Simulation summary

r2SCAN run on NaFeAlH6 (P312), neutral Fe vacancy, 72-atom cell finished: average nearest-neighbor outward relaxation at the defect site = 0.405 Å, maximum host-atom displacement = 1.142 Å
r2SCAN run on Ni2PtCo2 (R-3m, #166), (10-11) slab, 8.9 Å film finished: net spin moment = 1.16 μ_B/atom
r2SCAN run on Hf3Ta4NbC8 (Cm), neutral Hf vacancy (site 3 of 3), 48-atom cell finished: average nearest-neighbor outward relaxation at the defect site = 0.073 Å, maximum host-atom displacement = 0.087 Å
MS-PBEl run on Pb4SnSSe4 (C2/m), (100) surface, 12.3 Å film (remark: doubtful: it includes the strain energy of another functional's geometry) finished: surface energy per unit area = 0.26 J/m^2
r²SCAN+D3(BJ) run on 4Hc-TaSe2, Hf incorporated on the Ta sublattice (site 1 of 2), 1 in 16 finished: unit-cell parameter a = 3.463 Å, c = 25.73 Å, ⟨d⟩ from the doped site to its 6 NNs = 2.645 Å
r2SCAN run on NbCa2N3 (C2/c, #15) finished: unit-cell parameter a = 10.36 Å, b = 6.739 Å, c = 5.954 Å, D_calc = 3.853 g/cm^3, average nearest-neighbor distance = 2.102 Å, angle β between the conventional lattice vectors a and c = 116.9 deg
HSE06 run on CsRb4Br5 (I4/mmm) finished: theoretical bandgap = 5.35 eV
rMS-RPBEl run on Zr2Hf2Se5Te3 (P3m1, #156), neutral missing Se atom (site 5 of 5), 36-atom cell, from the pure elements (remark: doubtful: it includes the strain energy of another functional's geometry) finished: defect formation energy = 3.34 eV
r2SCAN run on ordered Ag8Si0.5Ge0.5 (C2/m, #12) finished: mixing energy relative to Ag8Ge and Ag8Si in the I4/mmm structure = 0.294 meV atom⁻¹
HSE06 run on Ga2InSc3N6 (Pm, #6), C incorporated on the N sublattice (next to 3 Ga and 3 Sc), 1 in 12 finished: theoretical maximum gap around the Fermi energy = 1.393 eV, theoretical energy gap between occupied and unoccupied states = 0.000 eV
LC-ωPBE run on Cu2ZnSnSe4 (I-42m), Hf substituting for Sn, 1 in 5 finished: theoretical maximum gap around the Fermi energy = 5.688 eV, theoretical energy gap between occupied and unoccupied states = 5.688 eV [lab value: undoped Cu2ZnSnSe4 (kesterite): band gap 1.0 eV (direct)]
SG4 run on In5ZnCa (P4/mmm, #123), Pb incorporated on the In sublattice (12-fold site), 1 in 20 finished: DOS within ~0.4 eV of EF = 0.414 states/eV per atom
PBEsol run on Ga2Co8V5Mn (Amm2, #38) (remark: doubtful: it relaxed to a cell whose proportions differ from the given one's by over 8%) finished: volume = 11.5 Å^3/atom
r²SCAN+rVV10 run on Hf2ZrSe6 (C2/m), sheet, 1 layer finished: theoretical direct gap Eg,dir = 0.978 eV
LDA run on Al2CuPtTi2 (P-6m2, #187) finished: DOS within ~0.4 eV of EF = 0.834 states/eV per atom
r2SCAN run on ScGe2 (C2/c), neutral Ge vacancy (site 1 of 3), 48-atom cell, Ge-rich finished: defect formation energy = 1.12 eV
vdW-DF3-opt1 run on Nb5W4 (I4/mmm), (100) surface, 9.7 Å film (remark: doubtful: it includes the strain energy of another functional's geometry) finished: surface energy per unit area = 3.90 J/m^2
TASK run on HfPbO3 (P21/m, #11), (010) slab, 10.3 Å film finished: electron affinity χ = 1.05 eV
HSE06 run on CuHf2Ge, (010)-oriented film, about 8 Å thick (on the ordered crystal's own axes) finished: theoretical bandgap = 0.00 eV
rVV10 run on In8TeS2Se5 (Pm, #6), isolated sheet, 2 layers finished: cleavage energy Ecl = 0.34 J/m^2
GFN1-xTB (tight binding) run on CuAgZnBr4 (P222) (remark: doubtful: it relaxed to a cell whose proportions differ from the given one's by over 8%) finished: volume = 29.6 Å^3/atom
r2SCAN run on YScInAl (P4mm), neutral Sc-on-Y antisite, 32-atom cell finished: DOS within ~0.4 eV of EF = 0.577 states/eV per atom
r2SCAN run on CuAg4 (Pmmm, #47), (110) slab, 9.1 Å film (remark: doubtful) finished: DOS within ~0.2 eV of EF = 0.339 states/eV per atom
PBEsol+DMFT run on Ni2MgAs (Cmcm, #63), (010) slab, 9.6 Å film finished: theoretical bandgap = 0.00 eV
PET-OMat-S (machine-learned potential) run on Ga2In2S5Se (C2, #5) finished: lowest optical-branch frequency at the BZ center (negative for an imaginary mode) = 49.22 cm⁻¹
r2SCAN run on CrMnTiO6 (P312, #149) (remark: not the ground state) finished: enthalpy of formation = -2.44 eV per atom
mBEEF run on Ta3Sr4LiO12 (Im-3m, #229) finished: enthalpy of formation = -3.16 eV per atom
r²SCAN+SOC run on Sn2Pb2MgS5 (R3m, #160), (11-20) slab, 6.0 Å film finished: ionization energy = 4.63 eV
LDA run on Mo2V (P21/m, #11), (010) slab, 10.9 Å film finished: WF = 4.82 eV
HSE06 run on In3AlAs2Sb2 (Cm), Ge substituting for Sb (site 1 of 4), 1 in 8 (remark: doubtful: it includes the strain energy of another functional's geometry) finished: substitutional energy = 1.13 eV
HSE06 run on Ru3TiP2 (Pmc21, #26), (010) slab, 20.4 Å film (remark: doubtful: it includes the strain energy of another functional's geometry) finished: surface energy per unit area = 2.48 J/m^2
LDA run on Li2AgNaBa4Te4F4 (I-42m, #121) (remark: doubtful: it includes the strain energy of another functional's geometry) finished: enthalpy of formation = -2.40 eV per atom